When an Ir atom dissolved interstitially in amorphous AlN (in the 0 charge state, mean over the most stable site of each cell) is calculated with r²SCAN (remark: this method missed its lab check; a learned potential made the glass), the nearest-neighbor distance of Ir is 2.02 Å.